First-principles data

With MACE-MPA-0 (machine-learned potential), we obtain for Br$_6$MgNa$_2$Sn in No. 146 a bulk modulus of 22 GPa.
Calculations on SrAl2S4 in I422 with SG4 yield a lowest optical phonon at the zone centre (negative if imaginary) of 59.94 cm⁻¹, a mean electronic relative permittivity of 4.869, a long-wavelength refractive index (mean over directions) of 2.207 and a birefringence (extraordinary less ordinary index) of 0.124.
Calculations on BeMgP$_4$Pb$_2$ in No. 82 with DFT-LDA (remark: doubtful: the gap is so narrow that the bands may be inverted) yield an electron effective mass of 0.06 m_e.
Calculations on Hf$_3$Pt$_2$Ru$_2$Sb$_4$Ti in No. 5 with r2SCAN meta-GGA yield a formation energy of -0.92 eV/atom.
With r2SCAN meta-GGA, we obtain for CuAlTe2 in I-42d a bulk modulus of 59 GPa.
Calculations on zinc-blende ZnSe in F-43m (+1.5% uniaxial strain along [111]) with DSH yield a computed smallest direct gap of 2.744 eV. Measurements on unstrained ZnSe (F-43m) find a band gap of 2.7 eV (bulk).
With GFN1-xTB (tight binding), we obtain for Ga2Al2P3Sb in Cmm2 a shear modulus (Hill average) of 32.67 GPa, a Young's modulus (Hill average) of 84.74 GPa, a highest zone-centre vibration of the computed cell of 376.6 cm⁻¹, a Poisson's ratio (Hill average) of 0.297, a Vickers hardness (empirical estimate) of 4.933 GPa and a longitudinal speed of sound in a polycrystal of 5.530 km/s.
With r2SCAN+rVV10, we obtain for Fe$_6$GeZn in No. 123 a magnetic moment of 1.83 μB/atom.
Calculations on ordered PbSe$_{0.6}$Te$_{0.4}$ in No. 12 with DFT (PBEsol) yield a volume of 30.3 Å³/atom.
With DFT-LDA, we obtain for CCdN$_2$ in No. 119 a formation energy of 0.01 eV/atom.
With DFT (PBEsol), we obtain for Sc2Zr2Cu in I4/mmm an elastic constant C33 of 111.0 GPa, an elastic constant C44 of 48.52 GPa, a Drude plasma energy (mean over directions) of 3.757 eV, a Drude plasma energy (in the basal plane) of 4.053 eV, a Drude plasma energy (along c) of 3.081 eV and a resistivity times mean free path, ρλ (mean over directions) of 10.58 10⁻¹⁶ Ω m².
Calculations on Ag$_3$AlGa$_2$O$_6$ in No. 12 with r2SCAN meta-GGA (remark: doubtful) yield a hole mass (harmonic mean over directions) of 0.758 m_e.
With DFT-LDA, we obtain for antiperovskite Mn4N in Pm-3m (+1% uniaxial strain along [001]) a density of states within about 0.2 eV of the Fermi level of 1.404 states/eV per atom, a spin polarisation near the Fermi level of 15.17 % and a largest spin moment on one atom of 3.140 μB. Measurements on unstrained Mn4N (Pm-3m) find an ordered moment of 0.9 μB (for Mn, face-centre site).
With PET-OMat-S (machine-learned potential), we obtain for AgAuSn$_2$ in No. 123 (on the lattice of AgInSn2) (remark: without LO-TO splitting) a highest zone-center phonon of 69 cm-1.
With r2SCAN meta-GGA, we obtain for HgMg$_4$Se$_4$Te in No. 44 (remark: doubtful) a hole mass (harmonic mean over directions) of 0.519 m_e.
With HISS, we obtain for Ge$_5$Si in No. 44 a computed smallest direct gap of 1.700 eV.
Calculations on Cl$_6$GeK$_2$Zn in No. 146 with PET-OMat-S (machine-learned potential) yield a bulk modulus of 8 GPa.
With HSE06 hybrid DFT, we obtain for CsLiHgSe2 in I-4m2 a computed band gap of 1.77 eV.
With r2SCAN meta-GGA, we obtain for F$_8$La$_2$Sr in No. 12 a mean distance from La to its 8 nearest neighbours of 2.418 Å.
With BKS (force field), we obtain for coesite (O$_2$Si) in No. 15 (+1.2% biaxial strain in the (100) plane) an energy relative to the unstrained cell of 2.316 meV/atom and a mean in-plane stress, positive in tension of 2.647 GPa.
With r2SCAN0, we obtain for AlInPSb in No. 25 (-3% biaxial strain in the (001) plane, other dimensions held) a computed smallest direct gap of 1.820 eV.
With HSE06 hybrid DFT, we obtain for CoLiNaO$_4$Sn in No. 10 a formation energy of -1.71 eV/atom.
With HSE06 hybrid DFT, we obtain for Cu2Al3 in P-3m1 (+2% uniaxial strain along [11-20]) a density of states within about 0.2 eV of the Fermi level of 0.217 states/eV per atom, an energy relative to the unstrained cell of 2.417 meV/atom and a uniaxial stress, positive in tension of 2.377 GPa.
With PET-OMat-S (machine-learned potential), we obtain for HfIrGa5 in P4/mmm a volume of 17.4 Å³/atom.